Relaxed structures from a DFT study of the aqueous cleavage of the Si-N bond of Si(NH2)3-N(SiH3)2 (a cluster model of silicon nitride) by HF with H3PO4; 3 further explicit waters, its parts already together

They can include metastable forms and fragments. Learned potentials proposed many of the starting structures.

An intermediate (1 F, 22 H, 4 N, 7 O, 1 P and 3 Si atoms, singlet), relaxed in B3LYP-D4 in a continuum of water:
38
pbc="F F F"
N -1.302 -0.434 1.73
Si -0.34 -0.321 0.046
N -2 -0.893 -0.806
N 1.188 0.451 0.919
N 0.313 -1.999 0.101
Si 0.592 -2.905 1.549
Si 0.852 -2.691 -1.404
F 0.185 1.023 3.42
O -0.057 2.35 -2.135
P 0.409 1.013 -2.684
O 1.717 0.947 -3.394
O -0.796 0.543 -3.655
O 0.383 -0.031 -1.503
O -0.571 2.993 1.961
O 1.501 3.288 -0.014
O -1.102 1.404 0.007
H -1.562 -1.38 2.027
H -0.78 0.024 2.523
H -1.867 -1.052 -1.809
H -2.352 -1.774 -0.419
H 1.064 0.585 1.943
H 2.012 -0.136 0.77
H 1.608 -3.959 1.323
H -0.649 -3.555 2.061
H 1.072 -2.008 2.632
H -0.147 -2.544 -2.491
H 1.02 -4.152 -1.18
H 2.161 -2.18 -1.882
H -0.814 1.919 -0.819
H -2.754 -0.204 -0.724
H 0.236 3.337 1.53
H -2.19 0.074 1.668
H -0.965 2.043 0.801
H -0.25 2.313 2.63
H 1.038 3.081 -0.858
H 2.332 3.715 -0.268
H -0.604 -0.275 -4.143
H 1.42 1.386 0.546

An intermediate (1 F, 22 H, 4 N, 7 O, 1 P and 3 Si atoms, singlet), relaxed in B3LYP-D4 in a continuum of water:
38
pbc="F F F"
N -1.33 1.495 0.968
Si -0.505 -0.303 0.744
N -2.28 -0.849 0.094
N 1.17 0.404 1.411
N 0.219 -1.937 0.435
Si 0.331 -3.026 1.773
Si 0.748 -2.371 -1.151
F -3.241 0.751 -2.193
O -1.238 2.047 -2.162
P 0.091 1.356 -1.915
O 1.22 2.269 -1.516
O 0.442 0.627 -3.302
O -0.081 0.186 -0.903
O 3.359 0.818 -0.598
O 0.948 3.416 0.938
O -0.908 -0.65 2.39
H -0.638 2.257 1.066
H -1.929 1.775 0.185
H -2.28 -1.855 -0.099
H -3.038 -0.688 0.765
H 1.147 1.377 1.732
H 1.48 -0.154 2.211
H 1.16 -2.506 2.894
H 1.005 -4.27 1.309
H -0.981 -3.456 2.328
H -0.329 -2.285 -2.172
H 1.186 -3.793 -1.13
H 1.912 -1.594 -1.655
H -2.373 1.323 -2.199
H -2.57 -0.38 -0.777
H 2.651 1.378 -0.999
H -1.909 1.521 1.812
H -1.811 -0.919 2.6
H 3.388 0.028 -1.16
H 1.086 3.115 0.005
H 0.665 4.34 0.874
H 1.309 0.188 -3.312
H 1.925 0.365 0.708

An intermediate (1 F, 22 H, 4 N, 7 O, 1 P and 3 Si atoms, singlet), relaxed in B3LYP-D4 in a continuum of water:
38
pbc="F F F"
N -0.434 1.292 -0.658
Si -0.24 -0.444 -0.061
N 1.642 -0.238 -0.506
N -2.103 -0.348 0.498
N -0.482 -1.766 -1.142
Si -0.147 -3.384 -0.557
Si -1.024 -1.587 -2.793
F 0.105 2.564 1.621
O 2.41 -0.344 2.468
P 0.975 -0.601 2.836
O 0.135 -0.856 1.48
O 0.298 0.73 3.406
O 0.669 -1.72 3.773
O 2.73 2.035 1.152
O 1.317 1.457 -2.913
O -2.484 2.09 2.056
H -1.384 1.552 -0.943
H 0.19 1.53 -1.458
H 2.172 -1.073 -0.243
H 2.1 0.555 -0.021
H -2.774 -0.284 -0.276
H -2.351 -1.194 1.019
H 1.237 -3.476 -0.034
H -1.091 -3.773 0.519
H -0.308 -4.295 -1.715
H -1.449 -0.178 -2.975
H 0.06 -1.898 -3.757
H -2.168 -2.489 -3.064
H 1.823 2.382 1.302
H -0.188 1.925 0.158
H -1.556 2.399 1.92
H 1.792 -0.083 -1.51
H 2.752 1.232 1.725
H -3.036 2.723 1.574
H 1.988 2.153 -2.983
H 0.861 1.46 -3.769
H 0.265 1.49 2.748
H -2.302 0.461 1.124

An intermediate (1 F, 22 H, 4 N, 7 O, 1 P and 3 Si atoms, singlet), relaxed in B3LYP-D4 in a continuum of water:
38
pbc="F F F"
N 0.028 -1.743 1.745
Si -0.608 -0.426 0.439
N -1.096 0.866 -0.956
N 0.575 -1.181 -0.752
N -2.246 -0.995 0.558
Si -2.898 -2.29 -0.412
Si -3.309 -0.23 1.717
F 2.988 -0.361 -0.088
O 1.14 2.347 -1.992
P 1.873 2.852 -0.776
O 2.398 4.324 -1.154
O 3.228 2.06 -0.553
O 1.062 2.902 0.496
O 2.847 -1.269 2.351
O 1.082 -0.024 -3.32
O -0.082 0.749 1.439
H 1.032 -1.626 1.988
H -0.486 -1.628 2.623
H -0.315 1.438 -1.339
H -1.545 0.425 -1.765
H 0.517 -0.866 -1.743
H 0.563 -2.207 -0.767
H -1.849 -2.701 -1.377
H -4.101 -1.844 -1.155
H -3.273 -3.458 0.423
H -3.485 1.212 1.412
H -4.618 -0.921 1.622
H -2.777 -0.358 3.096
H 2.791 4.809 -0.41
H -1.783 1.53 -0.585
H 2.981 -0.869 1.451
H -0.11 -2.721 1.47
H 3.12 1.056 -0.349
H 2.909 -0.526 2.97
H 0.415 0.091 -4.012
H 1.179 0.87 -2.906
H 1.566 -0.9 -0.464
H 0.286 1.612 1.077
